Calculated properties

crystal  symmetry  system  method  remark  result  measured
Zr2HfO6  P-3m1, no. 164  -  DFT-HSE06  -  calculated E_g^dir 5.331 eV  -
zinc blende cadmium telluride  -  +0.5% uniaxial strain along [111]  DFT-PBE  -  calculated bandgap 0.57 eV  unstrained CdTe (F-43m): band gap 1.49 eV (300 K)
Zn2SSe  P-4m2  +1.6% biaxial strain in the (110) plane  revPBE+D3  -  volume 21.0 Å^3/atom  -
potassium cadmium trichloride  Pm-3m, no. 221  -  PBEsol+D3  -  polycrystalline shear modulus in the Voigt-Reuss-Hill approximation 17.07 GPa; aggregate Young's modulus Y (VRH) 45.10 GPa; elastic constant C11 81.58 GPa; elastic constant C12 22.09 GPa; elastic constant C44 11.57 GPa  -
Mg6N2PSb  P4/mmm, no. 123  -2.4% uniaxial strain along [110]  DFT-PBEsol  -  calculated E_g^dir 1.067 eV  -
Ni2GeSi  P21  +0.5% biaxial strain in the (001) plane  DFT-PBEsol  -  a-axis length 4.604 Å; unit-cell parameter b 4.550 Å; cell length c 4.568 Å; ρ 7.572 g/cc; nearest-neighbor distance averaged over all atoms 2.367 Å; shortest Si nearest-neighbour distance 2.339 Å  -
ordered Zr0.25Ti0.75S2  -  ultrathin sheet  DFT-HSE06  -  ionization energy 6.43 eV  -
zinc blende Si0.5Ge0.5  F-43m, no. 216  -  DFT-r2SCAN  -  polycrystalline longitudinal sound velocity 6.598 km/s; polycrystalline transverse sound velocity 4.016 km/s; Debye temperature from elastic wave velocities 475.8 K  -
Ga2SbAs3  Imm2  -  SCAN  -  D(E) averaged from about 0.2 eV below to about 0.2 eV above E_F 0.167 states/eV per atom  -
FePtPdNi  R3m  -  EAM (force field)  -  min. optical phonon freq. at Γ (imag. as negative) 65.36 1/cm  -
austenitic GaMnNi2  -  -0.75% uniaxial strain along [111]  SevenNet-0 (machine-learned potential)  -  strain energy 0.390 meV atom⁻¹; uniaxial stress (tension positive) -1.391 GPa  -
VInSe4  P2_1/c, no. 14  +1% uniaxial strain along [010]  DFT-PBEsol  -  magnetization M 0.24 μB/atom  -
lead iron tantalate  Fm-3m, no. 225  spins alternating (111) planes  DFT-PBEsol  -  magnetization M 0.00 μB/atom  -
Nb2Se2STe  -  ultrathin sheet  rSCAN  -  D(E) averaged from about 0.2 eV below to about 0.2 eV above E_F 0.739 states/eV per atom  -
Sc2InGaO6  P-3m1  -  DFT-PBE  -  calculated E_g^dir 1.989 eV  -
TiZr5N6  Pmmm, no. 47  -  DFT-r2SCAN  -  a-axis length 3.205 Å; unit-cell parameter b 4.543 Å; cell length c 9.636 Å; ρ 6.959 g/cc; nearest-neighbor distance averaged over all atoms 2.248 Å; shortest Zr nearest-neighbour distance 2.236 Å  -
Pt2Ni4FeMn  P-4m2, no. 115  -  DFT-r2SCAN  -  D(E) averaged from about 0.2 eV below to about 0.2 eV above E_F 0.439 states/eV per atom; spin polarisation of the electronic states near the Fermi level -36.19 %; largest single-site spin moment (m_max) 3.849 μB  -
HfZrBa2O6  P4/mmm, no. 123  on the lattice of Ba2ZrTiO6  DFT-PBE  doubtful  orientationally averaged effective hole mass (harmonic average) 1.162 mₑ  -
ordered Sn0.25Si0.75  R3m, no. 160  +1.5% uniaxial strain along [0001]  DFT-PBEsol  -  strain energy 2.292 meV atom⁻¹; uniaxial stress (tension positive) 2.079 GPa  -
BiPtDy  F-43m, no. 216  +0.5% biaxial strain in the (001) plane  DFT-PBE  doubtful: the cells may be in different spin or electronic states, so their differences needn't come from the stated change  magnetization M 1.60 μB/atom  -
manganese aluminum  Pm-3m, no. 221  +1.5% shear strain between [110] and [001]  DFT (LDA)  -  D(E) averaged from about 0.2 eV below to about 0.2 eV above E_F 1.059 states/eV per atom; average electron speed at the Fermi level 2.722 10⁵ m/s; spin polarisation of the electronic states near the Fermi level -81.45 %; largest single-site spin moment (m_max) 1.690 μB; strain energy 1.082 meV atom⁻¹; shearing stress (τ) 1.900 GPa  unstrained MnAl (τ, P4/mmm): ordered moment 1.94 μB (for Mn)
Cu2ScAlO4  P-3m1  -  AM05  -  calculated E_g^dir 2.225 eV  -
HfCo2CaO6  R32, no. 155  -  BLYP  doubtful: it includes the strain energy of another functional's geometry  formation enthalpy -2.13 eV atom⁻¹  -
Ta2NbP3  P-3m1  -  DFT (LDA)  -  D(E) averaged from about 0.2 eV below to about 0.2 eV above E_F 0.651 states/eV per atom  -
ScInCu2O4  P-3m1, no. 164  -  DFT-PBEsol  -  K_0 145 GPa  -
Ru5Si3  Pbam, no. 55  -  DFT (LDA)  -  volume 12.6 Å^3/atom  -
Pd2BaSb2  P4/mmm, no. 123  on the lattice of BaPd2As2  PET-OMat-S (machine-learned potential)  doubtful: it relaxed to a cell whose proportions differ from the given one's by over 8%; without LO-TO splitting  highest Γ-point phonon frequency 221 1/cm  -
AlCa2Li  Fm-3m, no. 225  -  DFT-r2SCAN  -  D(E) averaged from about 0.2 eV below to about 0.2 eV above E_F 0.550 states/eV per atom; average electron speed at the Fermi level 3.709 10⁵ m/s  -
ordered Sc0.5Ga0.5N  R-3m, no. 166  -  DFT-PBE  -  min. optical phonon freq. at Γ (imag. as negative) 125.5 1/cm; average electronic part of the relative permittivity 9.060  -
V2TiRuO8  Imm2, no. 44  on the lattice of HfTiV2O8  PW91  -  D(E) averaged from about 0.4 eV below to about 0.4 eV above E_F 0.348 states/eV per atom  -
K4P3Br3  Cm, no. 8  at 1.5 GPa  DFT-PBE  -  longest K–X distance (X = first-shell neighbor) 3.821 Å; relative change in volume ΔV/V_0 -16.58 %  -
ZnCd2MgTe4  Cm, no. 8  +1.5% shear strain between [100] and [010]  DFT-r2SCAN  -  orientationally averaged effective hole mass (harmonic average) 0.281 mₑ; strain energy 0.283 meV atom⁻¹; shearing stress (τ) 0.180 GPa  -